Mg2CdZnSe4 (P-42m) / DFT (r2SCAN) / volume: 26.0 Å³/atom
K2PbBi2 (Ibam) / PET-MAD-S 1.6 (machine-learned potential) / volume: 44.9 Å³/atom